Computed values

Q: What does LDA give for In substituting for Tl in Na2AgTlF6 (R3) (1 in 4)?
A: The ΔE_sub is -2.87 eV.

Q: What does rMS-RPBEl give for In₂Te (C2/m)?
A: The average DOS within approximately ±0.2 eV of the Fermi level is 0.395 states/eV per atom.

Q: What does LDA+U give for LiCrBr₄ (P2/m)?
A: The electron band mass is 0.96 m₀.

Q: What does LDA give for Sc₈As₄S₃ (C2/m)?
A: The average DOS within approximately ±0.4 eV of the Fermi level is 0.449 states/eV per atom.

Q: What does WC give for Zn_Cu (next to 8 Cu) in Pd₃Cu₄ (R3̄) (1 out of 16) (remark: doubtful: it includes the strain energy of another functional's geometry)?
A: The ΔE_sub is -0.82 eV.

Q: What does SCAN give for calcium metagermanate perovskite (Pnma)?
A: The calculated largest spacing between adjacent energy levels near the Fermi level is 2.756 eV and the calculated electronic gap between occupied and empty levels is 2.756 eV.

Q: What does r2SCAN+D3(BJ) give for the (110) face of Zr₂ZnIn (P4/mmm) (film 4.3 angstroms in thickness)?
A: The surface formation energy is 1.71 J m⁻².

Task: estimate the PBEsol result for SnGe₂S₃ (P2₁/m).
Answer: formation energy per atom -0.33 eV/atom

Q: What does WC give for the (100) surface of Ruddlesden-Popper Ba2ZrO4 (I4/mmm) (8.3 Å film)?
A: The valence band maximum below the vacuum level is 3.43 eV.

Task: estimate the HSE06 result for a neutral O vacancy (site 2 of 4) in Sc2TaNbO8 (C2) (24-atom cell, from the pure elements).
Answer: formation energy 5.82 eV

Task: estimate the MACE-MPA-0 (machine-learned potential) result for TiRuIrSn (Imm2).
Answer: Hill-averaged shear modulus G_H 95.85 GPa, VRH Young's modulus 252.6 GPa, C11 333.4 GPa, C12 179.3 GPa, C13 184.8 GPa and C33 316.1 GPa

Task: estimate the r2SCAN+SOC result for a neutral In vacancy (12-fold site) in IrIn3 (Cmcm) (24-atom cell).
Answer: average DOS within approximately ±0.4 eV of the Fermi level 0.413 states/eV per atom

Task: estimate the r²SCAN result for ordered Mg₀.₅Hg₀.₅S (Pmc2₁).
Answer: cell length a 4.116 Å, lattice parameter b 7.054 Å and unit-cell edge length c 6.689 Å

Task: estimate the HSE06 result for the (010) face of ordered In₀.₂₅Al₀.₇₅P (Cm) (film 5.9 angstroms in thickness).
Answer: calculated energy gap 1.97 eV

Task: estimate the HSE06+D3(BJ) result for a sheet of ScSbS3 (P21/m) (1 layer).
Answer: valence band maximum below the vacuum level 6.00 eV

Q: What does LDA give for the (112̄0) face of Ca₅ZnPb₃ (P6₃/mcm) (film 9.4 angstroms in thickness)?
A: The average DOS within approximately ±0.2 eV of the Fermi level is 0.731 states/eV per atom.

Q: What does HSE06 give for a neutral C interstitial in Cr8Ru (I4/mmm) (27-atom cell, Ru-rich) (remark: doubtful: it includes the strain energy of another functional's geometry)?
A: The formation energy is 1.54 eV.

Task: estimate the rMS-RPBEl result for K₈Na₃Tl₁₃ (R3̄m).
Answer: average DOS within approximately ±0.4 eV of the Fermi level 0.445 states/eV per atom

Q: What does HSE06+D3(BJ) give for a sheet of InSb₂Te₄ (R3̄m) (2L)?
A: The average DOS within approximately ±0.2 eV of the Fermi level is 0.374 states/eV per atom.

Q: What does PBEsol give for Ge substituting for P (site 1 of 2) in SnPSe3 (Pc) (1 in 8)?
A: The ΔE_sub is 0.27 eV.

Q: What does rMS-RPBEl give for Liᵢ× in cotunnite-type manganous fluoride (24-atom supercell, Mn-rich conditions) (remark: not the ground state; doubtful: it includes the strain energy of another functional's geometry)?
A: The formation energy is 1.89 eV.

Q: What does HSE06 give for CaCuBi (P4/nmm)?
A: The average DOS within approximately ±0.4 eV of the Fermi level is 0.068 states/eV per atom.

Q: What does optB88-vdW give for a (11-20) film of Ga4AlN2P3 (about 7 Å thick (on the ordered crystal's own axes), with Sb for the outermost P)?
A: The valence band maximum below the vacuum level is 5.13 eV.

Task: estimate the rVV10 result for Zn_Bi (next to 3 Bi) in sulphotsumoite (Bi₃Te₂S) (5.56% Zn doping) (remark: doubtful: the moment doesn't fit the electron count, so bands are partly filled on this k-mesh).
Answer: net spin magnetisation per cell 0.544 Bohr magnetons and maximum local spin moment 0.047 Bohr magnetons